Ba₄SrCa₃Te₈ in R-3m; DFT (PBEsol) (remark: doubtful: the result may have an error that comes from the set-up or the analysis); conduction-band effective mass: 0.35 m₀
MnFe₃Ni₆ in P2₁/m; hybrid DFT (HSE06); magnetic moment per atom: 1.78 μ_B/atom
WMo14Al in P4/mmm, neutral O interstitial, 32-atom cell; HSE12; electronic DOS in a window of about ±0.4 eV centered on the Fermi energy: 0.378 states/eV per atom
Ti₃TaAl₂N₂ in P3m1, O_N (next to 3 Ta and 3 Ti), 1 of 8 replaced; hybrid DFT (HSE06); substitution energy E_sub: -0.42 eV
BaPt3 in R-3m, La substituting for Ba, 1 in 8; DFT (r2SCAN); substitution energy E_sub: -0.41 eV
TaW₆Mo in Cmmm, neutral V_Mo, periodic cell with 32 atoms; DFT (PBEsol); electronic DOS in a window of about ±0.4 eV centered on the Fermi energy: 0.505 states/eV per atom
MgMn2Te4 in I41/amd, neutral Mn vacancy, 28-atom cell; DFT (r2SCAN); electronic DOS in a window of about ±0.4 eV centered on the Fermi energy: 0.456 states/eV per atom; spin polarization near EF: 76.53 %; total spin moment ms of the cell: 25 Bohr magnetons; maximum spin magnetic moment on a single atom: 4.299 Bohr magnetons
LaSc2Ga2 in I4/mmm; DFT (r2SCAN); electronic DOS in a window of about ±0.4 eV centered on the Fermi energy: 0.881 states/eV per atom
HBiSe2O6 in Cmc21; HSE06+D3(BJ); conduction-band effective mass: 0.86 m₀
HfTi₂GeO₈ in Immm, (010) facet, 9.7 Å thick; BEEF-vdW; conduction band minimum below the vacuum level: 6.02 eV
DyNiIn₂ in Cmcm, (001) facet, 3.7 Å thick; DFT (PBEsol); electronic DOS in a window of about ±0.2 eV centered on the Fermi energy: 2.510 states/eV per atom; spin polarization near EF: -53.26 %; maximum spin magnetic moment on a single atom: 4.532 Bohr magnetons
Pd8ON15 in P1, middle pair; r2SCAN+rVV10; defect pairing energy (negative when pairing is favourable): -0.046 eV
Sr2ZnAsBi in P21/m, neutral Ar interstitial, 30-atom cell; revPBE0; calculated width of the largest electronic gap close to EF: 1.395 eV; calculated HOMO-LUMO energy gap ΔEHL: 1.395 eV
Ca₆YSe₈ in Fm-3m; DFT (r2SCAN); electronic DOS in a window of about ±0.4 eV centered on the Fermi energy: 0.400 states/eV per atom
In₅Ga₂P₅As₂ in Cm, Ge_Ga (next to 4 P), 1 of 6 replaced; hybrid DFT (HSE06); calculated HOMO-LUMO energy gap ΔEHL: 0.000 eV
MnRh₄CuGa₂ in P4/mmm, neutral Ga_Mn, pure-element reservoirs, 32-atom supercell; DFT (PBEsol) (remark: not the ground state); energy of formation: -1.19 eV